Calculated properties

Within Boltzmann equation in r2SCAN+U, with Ra's mass set to 137.3, Cr2O6Ra [Cmcm] (temperature: 300, mass of: Ra, mass: 137.3) (remark: without scattering by spins) is found to have a lattice thermal conductivity along b at 300 K by the Boltzmann equation in r2SCAN+U, with one element's mass changed of 1.63 W/(m K) and a lattice thermal conductivity along c at 300 K by the Boltzmann equation in r2SCAN+U, with one element's mass changed of 4.65 W/(m K).
Within Boltzmann equation in r2SCAN+U, with Hf's mass set to 12, HfWO4 [I41/amd] (temperature: 300, mass of: Hf, mass: 12.0) (remark: without scattering by spins) is found to have a lattice thermal conductivity along b at 300 K by the Boltzmann equation in r2SCAN+U, with one element's mass changed of 16.40 W/(m K) and a lattice thermal conductivity along c at 300 K by the Boltzmann equation in r2SCAN+U, with one element's mass changed of 15.93 W/(m K).
γ-Ni2O4Si (temperature: 300, mass of: Ni, mass: 24.3) was studied in Boltzmann equation in r2SCAN+U, with Ni's mass set to 24.3 (remark: without scattering by spins), where its lattice thermal conductivity along b at 300 K by the Boltzmann equation in r2SCAN+U, with one element's mass changed equals 38.99 W/(m K) and its lattice thermal conductivity along c at 300 K by the Boltzmann equation in r2SCAN+U, with one element's mass changed equals 38.99 W/(m K).
Dy3CrO6 [R-3] (temperature: 300, grain: 50, mass of: Dy, mass: 40.0) was studied in Boltzmann equation in r2SCAN+U, with Dy's mass set to 40 (remark: without scattering by spins), where its lattice thermal conductivity along b at 300 K by the Boltzmann equation in r2SCAN+U, with one element's mass changed equals 17.51 W/(m K), its lattice thermal conductivity along c at 300 K by the Boltzmann equation in r2SCAN+U, with one element's mass changed equals 15.14 W/(m K) and its mean lattice thermal conductivity in grains of 50 nm at 300 K by the Boltzmann equation in r2SCAN+U, with one element's mass changed equals 7.86 W/(m K).